Computed values

- CuPtMo2S6 in No. 164: r2SCAN+rVV10 (remark: the magnetic order is undecided) largest atomic moment 0.25 μB, magnetisation 0.05 T, size of the spin polarisation at Fermi level 29 %, lead of parallel spins over the best other order 1 meV per magnetic atom
- CoNi2P2 in No. 166: r2SCAN+rVV10 (remark: the magnetic order is undecided) largest atomic moment 0.30 μB, magnetisation 0.00 T, size of the spin polarisation at Fermi level 0.00 %, lead of parallel spins over the best other order -1.6 meV per magnetic atom
- Cr2O5 in No. 59: r2SCAN+U largest atomic moment 0.74 μB, magnetisation 0.00 T, lead of parallel spins over the best other order -75 meV per magnetic atom
- TiV2O4 in No. 10: r2SCAN+U largest atomic moment 2.04 μB, magnetisation 0.00 T, lead of parallel spins over the best other order -161 meV per magnetic atom